Within r²SCAN+rVV10, a (111) slab of L12 ScIr3 (Pm-3m, #221) is found to have a surface energy σ of 2.58 J/m^2. A (010) slab of double perovskite neodymium magnesium titanate was studied in DFT (r2SCAN), where its surface energy σ equals 1.37 J/m^2. Within DFT (r2SCAN), a (001) slab of tetragonal Zr2Ni2In (P4/mbm, #127) (no spin) is found to have a surface energy σ of 2.03 J/m^2. A (001) slab of monoclinic aluminum chloride (C2/m, #12) was studied in r²SCAN+rVV10, where its surface energy σ equals 0.10 J/m^2. Within DFT (r2SCAN), a (111) slab of L12 TiRh3 is found to have a surface energy σ of 2.34 J/m^2. Within r²SCAN+rVV10, a (130) slab of tetragonal Cd5OS4 (I-4, #82) is found to have a surface energy σ of 0.76 J/m^2. Within DFT (r2SCAN), a (20-21) slab of hexagonal Nb2Cu3Ga (P6_3/mmc, #194) is found to have a surface energy σ of 2.08 J/m^2. Within DFT (r2SCAN), a (021) slab of monoclinic Hf3ZrO (Cm, #8) is found to have a surface energy σ of 2.00 J/m^2. The (025) surface of DyHf4O2N4 (Cmcm) was studied in DFT (r2SCAN), where its surface energy σ equals 1.45 J/m^2. A (201) slab of orthorhombic ordered W0.5Mo0.5 (Cmmm, #65) was studied in DFT (r2SCAN), where its surface energy σ equals 3.70 J/m^2. Within r²SCAN+rVV10, a (010) slab of monoclinic AuGa3(NO2)4(NO3)16 (C2, #5) (remark: perhaps lowered by a distortion) is found to have a surface energy σ of 0.23 J/m^2. A (110) slab of tetragonal Ta2VO6 (P4_2/mnm, #136) was studied in DFT-PBEsol, where its surface energy σ equals 0.99 J/m^2. A (001) slab of orthorhombic Ag6AuSn (Pmm2, #25) was studied in r²SCAN+rVV10, where its surface energy σ equals 1.07 J/m^2. Within r²SCAN+rVV10, the (10-2) surface of P4S4 (P21/c) is found to have a surface energy σ of 0.16 J/m^2. A (210) slab of orthorhombic ScPdP (Pnma, #62) was studied in DFT (r2SCAN), where its surface energy σ equals 1.14 J/m^2. The (10-12) surface of Ta2GeC (P63/mmc) was studied in DFT (r2SCAN), where its surface energy σ equals 2.28 J/m^2. Within DFT (r2SCAN), the (21-30) surface of SrSn3O4 (P-62c) is found to have a surface energy σ of 0.46 J/m^2. Within DFT (r2SCAN), a (20-21) slab of hexagonal AgAuAl2O4 (P-6m2, #187) (remark: may be polar) is found to have a surface energy σ of 1.23 J/m^2. A (010) slab of monoclinic Cu2NiO4 (C2/c, #15) was studied in DFT (r2SCAN) (remark: may be polar), where its surface energy σ equals 0.89 J/m^2. Within DFT (r2SCAN), a (118) slab of tetragonal Ba2MnZn2As2O2 (I4/mmm, #139) is found to have a surface energy σ of 0.70 J/m^2. Within rev-vdW-DF2, a (001) slab of monoclinic NbMoS4 (Pm, #6) is found to have a surface energy σ of 0.22 J/m^2. Within DFT (r2SCAN), a (100) slab of monoclinic Ba24Sr11ZnO36 (Pm, #6) is found to have a surface energy σ of 0.46 J/m^2. Within DFT (r2SCAN), a (01-12) slab of trigonal NiCuSb2 (P-3m1, #164) (no spin) is found to have a surface energy σ of 0.76 J/m^2. Within r²SCAN+rVV10, the (211) surface of chalcopyrite AgInSe2 (I-42d) is found to have a surface energy σ of 0.56 J/m^2.